Calculated properties

Formula, System, Theory, Minimum bond distance r(Sn–O_lig) [Å], Longest bond length from Sn to the ligand's O [Å], Minimum Sn–OH bond distance [Å], Length of the longest tin–hydroxide bond [Å]
aqueous [Sn(HO2)3(OH)3]²⁻, "octahedral, singlet, ligand bound by 3 O, protonated at O ×3; ligand, in any protonation state: peroxide", B3LYP-D4/C-PCM with no outer waters, 2.120, 2.163, 2.044, 2.077